DFT results

| Compound | Space group | Case | Theory | Remark | Result | experiment |
|---|---|---|---|---|---|---|
| low-temperature tetragonal (LTT) Nd₂NiO₄ | - | - | r²SCAN | - | shear modulus 43 GPa; Young's modulus 117 GPa | - |
| CaMg₂Ga₂N₄ (calcium magnesium gallium nitride) | No. 8 | - | r2SCANh | - | static permittivity 15.8 | - |
| CuAlSiSe₄ | No. 82 | - | HSE06 | - | theoretical band gap 3.09 eV | - |
| HfZr₄N₅ (hafnium zirconium nitride) | No. 87 | - | r²SCAN | - | volume 12.0 Å³/atom | - |
| Sr₂CoGe₂O₇ | No. 113 | - | r2SCAN+U, with HSE06's ε∞ | - | highest vibration at Γ, with the longitudinal shift 863 cm⁻¹ | - |
| Ag₂Ga₂SeS₃(30-1) surface | No. 5 | - | r2SCAN+rVV10 | - | surface energy 0.61 J/m2 | - |
| Zr3WN6 | Cmc21 | - | a photodiode's simulation (drift-diffusion, with HSE06's gap and AMSET on r2SCAN's bands) | for evenly absorbed light, since the calculation absorbs none | photodiode bandwidth 12.12 GHz; saturation current density 6102.6 A/cm² | - |
| LN-type ZnTiO₃ | - | - | r2SCANh | - | theoretical band gap 4.24 eV | ZnTiO3 (R-3): band gap = 3.1 eV |
| Y3MgIn2 | Cmmm | - | r²SCAN | - | ratio of the second-greatest to the greatest of the three principal plasma energies 0.95; share of sunlight that a flat surface absorbs 44 %; transmittance of daylight through a film 10 nm thick 20 %; plasmonic quality −ε1/ε2 at 633 nm 0.06; reflectance at 633 nm 59 %; contrast of the reflectance between polarisations at 633 nm 4 points | - |
| luzonite-type In₃GaAs₄ | No. 215 | - | r2SCAN+rVV10 | - | volume 26.6 Å³/atom | - |
| ErNi₄P₂ (erbium nickel phosphide) | No. 136 | (201) surface, spin-paired calculation | r²SCAN | - | work function 4.19 eV | - |
| GdCo4B4 | P42/nmc | - | r²SCAN | - | density 8.29 g/cm³; energy above competing phases 19 meV/atom; cohesive energy 5.67 eV/atom; states at Fermi level 0.28 per eV per atom | - |
| Sc2GeS | R-3m | - | r²SCAN | - | theoretical band gap 0.00 eV | - |
| SnSeS(11-20) surface | No. 156 | - | r2SCAN+rVV10 | - | surface energy 0.60 J/m2 | - |
| Tl2SnO3 | Pnma | - | r2SCANh | without LO-TO splitting | top optical phonon 595 cm-1 | - |
| Cs₃Nd(PO₄)₂ | No. 164 | - | r²SCAN | - | density 4.70 g/cm³; energy above competing phases -15 meV/atom | - |
| Bi₈Se₉ (bismuth selenide) | No. 166 | (0001) surface | r2SCAN+rVV10 | - | surface energy 0.15 J/m2 | - |
| KTeF₅ | No. 57 | - | r2SCAN+rVV10 | - | bulk modulus 18 GPa | - |
| chalcopyrite CdGeP₂ | - | - | full matrix elements in PBEsol, on HSE06's bands | - | hole mobility from full matrix elements 560 cm²/(V s) | - |
| La₂MgSnO₆ (lanthanum magnesium tin oxide) | No. 14 | - | HSE06 | - | theoretical band gap 5.81 eV | - |
| Cd₄Te₃S | No. 31 | - | Meep, on r2SCAN+rVV10 with the gap of HSE06 | - | wire-grid extinction ratio at 248 nm 39.6 dB; wire-grid transmittance at 248 nm 43 % | - |
| Y₄Zr₃O₁₂ (yttrium zirconium oxide) | No. 1 | - | Slack's formula on r2SCAN's elastic constants | - | lattice thermal conductivity at 300 K by Slack's formula 7.0 W/(m K) | - |
| Sc2C | P-3m1 | (01-12) surface | r²SCAN | - | surface energy 1.26 J/m2 | - |
| Sb2TeS2 | R3m | - | HSE06+D3 | - | volume 25.1 Å³/atom | - |
| LiY₂Sn₆ intermetallic | No. 65 | - | r²SCAN | - | shear modulus 38 GPa; Young's modulus 94 GPa | - |
| PtPb intermetallic | No. 194 | spin-orbit: if heavy | the Boltzmann equation for a metal (on r2SCAN's electron-phonon coupling, with PBEsol's spin-orbit correction) | - | phonon-limited resistivity at 300 K in r2SCAN, with any correction for spin-orbit coupling 20.69 μΩ cm; phonon-limited resistivity at 300 K along the best direction 16.98 μΩ cm; ratio of the highest to the lowest resistivity by direction 2.16; mean free path of electrons at 300 K in r2SCAN, with any correction for spin-orbit coupling 5.8 nm; Drude lifetime of the electrons at 300 K in r2SCAN, with any correction for spin-orbit coupling 5.9 fs; resistivity at 300 K of a square wire 8 nm wide in r2SCAN, with any correction for spin-orbit coupling 27.5 μΩ cm | - |
| MgP₂ (magnesium phosphide) | No. 98 | - | r²SCAN | - | net moment 0.00 μB/atom | - |
| TiSn(BO₃)₂ | No. 148 | - | r²SCAN | - | density 4.24 g/cm³; energy above competing phases 66 meV/atom; cohesive energy 6.24 eV/atom | - |
| AlVO₄ (aluminum vanadium oxide) | No. 2 | - | r2SCAN+U | - | density 3.33 g/cm³; energy above competing phases -32 meV/atom | - |
| bazirite (BaZrSi₃O₉) | - | - | r²SCAN | - | largest coupling of a longitudinal thickness vibration 0.2 %; largest longitudinal piezoelectric strain coefficient 1.6 pC/N; largest longitudinal piezoelectric stress coefficient 0.17 C/m²; largest transverse coefficient e31,f of a clamped film 0.24 C/m²; largest longitudinal piezoelectric voltage coefficient 20.9 mV m/N; largest harvesting figure e31,f²/ε 0.7 GPa | - |
| Sr₅Ga₆O₁₄ (strontium gallium oxide) | No. 14 | - | r²SCAN | - | shear modulus 37 GPa; Young's modulus 100 GPa | - |
| rock-salt ScN | Fm-3m | - | derived from AMSET without the carriers' screening of phonons (r2SCAN's bands fitted to HSE06's, with spin-orbit coupling), and from the phonons' Boltzmann equation (r2SCAN) | - | peak figure of merit with holes at 600 K for the lattice scaled from 300 K 0.0461 | - |